DFT results

[DFT-r2SCAN] Ba3Rh4Ge16 [I4/mmm], r2SCAN structure: ρ₀λ product along a (constant mean free path approximation) = 18.9 ×10⁻¹⁶ Ω m², product of bulk resistivity and electron mean free path for current along c, with constant mean free path = 32.5 ×10⁻¹⁶ Ω m², resistivity-mean free path product ρλ in the constant-λ approximation (from the orientationally averaged conductivity) = 21.9 ×10⁻¹⁶ Ω m²
[DFT-HSE06] hexagonal La2O3 [P-3m1], Mn on La's site, net spin 3 μB at charge +1 and 4 μB at charge 0, in a metastable form at charge 0 (remark: one charge is never the lowest (negative U); such values missed their lab check): emission bandwidth at 0 K for electron capture by a center of charge +1 = 0.61 eV
[r²SCAN ΔSCF on r²SCAN+rVV10 geometries] α-cristobalite SiO2(101) with 4.9 single silanols per nm², Ga atom (in Cl3GaHHfO2; bonded to 2 O, and to 2 O of the surface) of the adsorbed product of the step Ga-O-H* + HfCl4 → Ga-O-HfCl3* + HCl (earlier: GaMe3 binds at O-H and loses Me as CH4, then H2O replaces the grafted group's Me with OH, releasing CH4 (twice)), coverage 0.61 per nm² (remark: its lab check passed, but had no case like this; its calibration, in a metal, may not carry over; the product may have lower forms): BE(Ga 2p3/2) relative to E_vac of the surface prior to adsorption (single-line experimental calibration) = 1123.99 eV
[DFT-r2SCAN] amorphous InGaZnO4 (cooled at 3 K/ps), Ga atom (with a share of the trapped electrons; neighbours O at 1.83, 1.83 and 1.91 Å; nearest metal Zn at 2.57 Å; 1.46 Å from the defect) at an O vacancy (charge 0; the missing O was bonded to 2 In, 1 Ga and 1 Zn; nearest metals Ga at 1.5 Å, Zn at 1.8 Å, In at 2.0 Å, In at 2.5 Å and Zn at 3.3 Å) (remark: not checked against measurements; a learned potential made the glass; with the core hole its sign may differ): Ga 1s BE shift (initial state only) vs. mean Ga BE of the defect-free film = 0.18 eV, initial-state Ga 1s core-level binding energy shift relative to the same atom in the defect-free structure = 0.37 eV